Simulation summary

crystal & system & functional & remark & a-axis Born effective charge averaged over the Ta atoms [e] & mean Born charge of tantalum in the b direction [e] & Born effective charge along c averaged over all Ta ions [e] & a-axis Born effective charge averaged over the Zn atoms [e] & mean Born charge of zinc in the b direction [e] & Born effective charge along c averaged over all Zn ions [e] \\
\hline
(Zn, Ta) co-doped rutile TiO2 with 4 Zn and 8 Ta on Ti sites in 12 formula units & most stable configuration found, fully relaxed, P42/mnm symmetry, ideal rutile axes, a ≤ b & PBEsol on r²SCAN+rVV10 geometries & not checked against measurements & 7.13 & 7.13 & 7.90 & 2.58 & 2.58 & 2.83 \\